Simulation summary

crystal & system & theory & remark & energy referenced to the polar Pca21 structure [meV per formula unit] \\
\hline
Nb/N co-doped o-HfO2 (nonpolar Pbcn, Nb on 12.5% of cation sites, N on 6.25% of anion sites) & relaxed lattice parameters and positions (zero stress), one Hf28Nb4O60N4 SQS, no configurational averaging & r2SCAN+rVV10 & not checked against measurements & 53.6 \\
Sb-doped antipolar orthorhombic Pbca ZrO2 with 12.5% Sb on the cation sites and 3.12% charge-compensating O vacancies on the O sites & relaxed lattice parameters and positions (zero stress), one Zr28Sb4O62 SQS, no configurational averaging & r2SCAN+rVV10 & not checked against measurements & 17.7 \\
ZrO2 in the antipolar Pbca phase with Sn substituting on 6.25% of cation sites and uncompensated V_O on 1.56% of O sites & relaxed lattice parameters and positions (zero stress), one Zr30Sn2O63 SQS, no configurational averaging & LDA & not checked against measurements & -8.4 \\
antipolar Pbca phase of Hf0.5Zr0.5O2 with 6.25% of the cations replaced by Ga, another 6.25% by Sc and 3.12% of the O atoms removed for charge compensation & relaxed lattice parameters and positions (zero stress), one Hf14Zr14Ga2Sc2O62 SQS, no configurational averaging & PBEsol & not checked against measurements; a more distorted form of the stress-free polar phase is lower & -8.6 \\
V-doped antipolar o-ZrO2 (Pbca) with 12.5% V and 3.12% compensating vacancies, both as fractions of the cation sites & relaxed lattice parameters and positions (zero stress), one Zr27V4O64 SQS, no configurational averaging & r²SCAN & not checked against measurements & 50.4 \\
Pb-doped antipolar orthorhombic Pbca HfO2 with 6.25% Pb on the cation sites and 3.12% charge-compensating O vacancies on the O sites & relaxed lattice parameters and positions (zero stress), one Hf30Pb2O62 SQS, no configurational averaging & r2SCAN+rVV10 & not checked against measurements & -19.4 \\
t-phase ZrO2 (P42/nmc) with 6.25% La (cation-site basis) and 1.56% compensating O vacancies (O-site basis) & relaxed lattice parameters and positions (zero stress), one Zr30La2O63 SQS, no configurational averaging & HSE06 on r2SCAN+rVV10 geometries & the same calculation in r2SCAN+rVV10 missed its lab check & 4.1 \\
antipolar orthorhombic (Pbca) HfO2 with Dy on 18.8% of the cation sites and compensating vacancies on 4.69% of the O sites & stress-free, one quasi-random Hf26Dy6O61 cell & r2SCAN+rVV10 & not checked against measurements; the polar phase is strongly distorted; a more distorted form of the stress-free antipolar phase is lower & 2.8 \\
antipolar orthorhombic (Pbca) ZrO2 with Er on 6.25% of the cation sites and compensating vacancies on 1.56% of the O sites & stress-free, one quasi-random Zr30Er2O63 cell & LDA & not checked against measurements & -8.7 \\
antipolar Pbca phase of ZrO2 with 12.5% of the cations replaced by Gd, another 6.25% by Si and 3.12% of the O atoms removed for charge compensation & relaxed lattice parameters and positions (zero stress), one Zr26Gd4Si2O62 SQS, no configurational averaging & HSE06 on r2SCAN+rVV10 geometries & not checked against measurements; the polar phase is strongly distorted & 3.4 \\
tetragonal (P42/nmc) Hf0.5Zr0.5O2 co-doped with 3.12 at.% Gd and 3.12 at.% Ta (cation basis) & relaxed lattice parameters and positions (zero stress), one Hf15Zr15GdTaO64 SQS, no configurational averaging & PBEsol & the same calculation in r2SCAN+rVV10 missed its lab check & 45.2 \\
monoclinic ZrO2 (P21/c) alloyed with Y and Nb at 12.5% and 12.5% of the metal sites, respectively & relaxed lattice parameters and positions (zero stress), one Zr24Y4Nb4O64 SQS, no configurational averaging & HSE06 on r2SCAN+rVV10 geometries & not checked against measurements & -40.7 \\
tetragonal (P42/nmc) Hf0.5Zr0.5O2 with Ce on 12.5% of the cation sites & stress-free, one quasi-random Hf14Zr14Ce4O64 cell & LDA & the same calculation in r2SCAN+rVV10 missed its lab check & 5.3 \\
monoclinic (P21/c) ZrO2 where La and Gd occupy 3.12% and 3.12% of the cation sites and compensating vacancies occupy 1.56% of the O sites & relaxed lattice parameters and positions (zero stress), one Zr30LaGdO63 SQS, no configurational averaging & PBEsol & not checked against measurements & -33.0 \\
Nd-doped m-HfO2 (P21/c), 12.5 cat% Nd, with 3.12% compensating O vacancies & relaxed lattice parameters and positions (zero stress), one Hf28Nd4O62 SQS, no configurational averaging & HSE06 on r2SCAN+rVV10 geometries & not checked against measurements; the polar phase is strongly distorted & -34.2 \\
Ge-doped antipolar orthorhombic Pbca Hf0.25Zr0.75O2 with 6.25% of the cation sites occupied by Ge & relaxed lattice parameters and positions (zero stress), one Zr23Hf7Ge2O64 SQS, no configurational averaging & HSE06 on r2SCAN+rVV10 geometries & not checked against measurements & 25.0 \\
monoclinic HfO2 (P21/c) alloyed with Ce at 3.12% of the metal sites & relaxed lattice parameters and positions (zero stress), one Hf31CeO64 SQS, no configurational averaging & r²SCAN & not checked against measurements & -53.9 \\
germanium-doped o-Hf0.5Zr0.5O2 (Pbcn), dopant content 3.12% of cation sites & relaxed lattice parameters and positions (zero stress), one Zr16Hf15GeO64 SQS, no configurational averaging & PBEsol & not checked against measurements & 69.3 \\
t-phase Hf0.5Zr0.5O2 (P42/nmc) with 12.5% Fe (cation-site basis) and 3.12% compensating O vacancies (O-site basis) & relaxed lattice parameters and positions (zero stress), one Hf14Zr14Fe4O62 SQS, no configurational averaging & r²SCAN & the same calculation in r2SCAN+rVV10 missed its lab check; the tetragonal cell is distorted, and is tetragonal only on average & -16.3 \\
indium and tantalum co-doped o-Hf0.5Zr0.5O2 (Pbcn), dopant contents 12.5% In and 12.5% Ta of cation sites & relaxed lattice parameters and positions (zero stress), one Hf12Zr12In4Ta4O64 SQS, no configurational averaging & LDA & not checked against measurements & 93.5 \\
antipolar orthorhombic (Pbca) ZrO2 with In on 12.5% of the cation sites and Ta on 12.5% of the cation sites & stress-free, one quasi-random Zr24In4Ta4O64 cell & r2SCAN+rVV10 & not checked against measurements & -13.3 \\
monoclinic Hf0.5Zr0.5O2 (P21/c) alloyed with Y and Ta at 3.12% and 3.12% of the metal sites, respectively & relaxed lattice parameters and positions (zero stress), one Hf15Zr15YTaO64 SQS, no configurational averaging & PBEsol & not checked against measurements & -53.2 \\
cerium-doped o-Hf0.5Zr0.5O2 (Pbcn), dopant content 3.12% of cation sites & relaxed lattice parameters and positions (zero stress), one Zr16Hf15CeO64 SQS, no configurational averaging & r²SCAN & not checked against measurements & 47.0 \\
ZrO2 in the antipolar Pbca phase with Ge substituting on 6.25% of cation sites and uncompensated V_O on 1.56% of O sites & relaxed lattice parameters and positions (zero stress), one Zr30Ge2O63 SQS, no configurational averaging & LDA & not checked against measurements & -7.9 \\
monoclinic (P21/c) Hf0.5Zr0.5O2 where Y and Sc occupy 6.25% and 6.25% of the cation sites and compensating vacancies occupy 3.12% of the O sites & relaxed lattice parameters and positions (zero stress), one Hf14Zr14Y2Sc2O62 SQS, no configurational averaging & r²SCAN & not checked against measurements; the polar phase is strongly distorted & -36.8 \\
antipolar orthorhombic (Pbca) ZrO2 with Y on 6.25% of the cation sites, Ga on 6.25% of the cation sites and compensating vacancies on 3.12% of the O sites & stress-free, one quasi-random Zr28Y2Ga2O62 cell & PBEsol & not checked against measurements & 4.3 \\
t-phase Hf0.5Zr0.5O2 (P42/nmc) with 6.25% Sr (cation-site basis) and 3.12% compensating O vacancies (O-site basis) & relaxed lattice parameters and positions (zero stress), one Hf15Zr15Sr2O62 SQS, no configurational averaging & LDA & the same calculation in r2SCAN+rVV10 missed its lab check; the tetragonal cell is distorted, and is tetragonal only on average & -31.8 \\
antipolar orthorhombic (Pbca) ZrO2 with Ge on 12.5% of the cation sites, with the dopants filling adjacent cation planes in turn, normal to the polar phase's a axis & stress-free, Zr28Ge4O64 cell & PBEsol & not checked against measurements & 28.6 \\
monoclinic (P21/c) ZrO2 where Al and Gd occupy 6.25% and 6.25% of the cation sites and compensating vacancies occupy 3.12% of the O sites & relaxed lattice parameters and positions (zero stress), one Zr28Al2Gd2O62 SQS, no configurational averaging & PBEsol & not checked against measurements; a more distorted form of the stress-free polar phase is lower & -49.8 \\
Hf0.5Zr0.5O2 in the tetragonal P42/nmc phase with 12.5% titanium substitution on the cation sublattice & relaxed lattice parameters and positions (zero stress), one Hf14Zr14Ti4O64 SQS, no configurational averaging & HSE06 on r2SCAN+rVV10 geometries & the same calculation in r2SCAN+rVV10 missed its lab check; the tetragonal cell is distorted, and is tetragonal only on average & 14.6 \\
Y,Ta co-doped antipolar orthorhombic Pbca HfO2 with 3.12% Y and 3.12% Ta on the cation sites & relaxed lattice parameters and positions (zero stress), one Hf30YTaO64 SQS, no configurational averaging & r²SCAN & not checked against measurements & -15.9 \\
tetragonal (P42/nmc) Hf0.5Zr0.5O2 with Ni on 9.38% of the cation sites and compensating vacancies on 4.69% of the O sites & stress-free, one quasi-random Zr15Hf14Ni3O61 cell & r2SCAN+rVV10 & this method missed its lab check; the tetragonal cell is distorted, and is tetragonal only on average & -18.0 \\